DFT results

Q: What does rev-vdW-DF2 give for AuFeIBr3 in P1?
A: The formation energy from the elements is -0.45 eV atom⁻¹.

Q: What does optB88-vdW give for Ge2Ni2PtW in #99 (remark: doubtful: it includes the strain energy of another functional's geometry)?
A: The formation energy from the elements is -0.04 eV atom⁻¹.

Q: What does WC give for Hg2SSe3Zn2 in #160 (remark: doubtful: it includes the strain energy of another functional's geometry)?
A: The formation energy from the elements is -0.45 eV atom⁻¹.

Task: estimate the DFT-HSE06 result for Ag2BeGeS4 in #121 (remark: doubtful: it includes the strain energy of another functional's geometry).
Answer: formation energy from the elements -0.47 eV atom⁻¹

Q: What does DFT-HSE06 give for Ir5MoRuTi in #25 (remark: doubtful: it includes the strain energy of another functional's geometry)?
A: The formation energy from the elements is -0.60 eV atom⁻¹.

Task: estimate the DFT-HSE06 result for Au7Pt2 in #162.
Answer: formation energy from the elements 0.01 eV atom⁻¹

Q: What does r2SCAN+D3(BJ) give for SSe7Sn2Ta2 in #156?
A: The formation energy from the elements is -0.66 eV atom⁻¹.

Task: estimate the MACE-MPA-0 (machine-learned potential) result for AlNb15 in #221.
Answer: formation energy from the elements -0.04 eV atom⁻¹

Task: estimate the optB88-vdW result for Ag2Mo5 in #12 (remark: doubtful: it includes the strain energy of another functional's geometry).
Answer: formation energy from the elements 0.45 eV atom⁻¹

Task: estimate the DFT-PBEsol result for S2Sc2Se in #71.
Answer: formation energy from the elements -1.87 eV atom⁻¹

Q: What does optB86b-vdW give for CaPtSi3 in #65 (remark: doubtful: it includes the strain energy of another functional's geometry)?
A: The formation energy from the elements is -0.60 eV atom⁻¹.

Q: What does rev-vdW-DF2 give for Mo3S4Te4W in #187?
A: The formation energy from the elements is -0.55 eV atom⁻¹.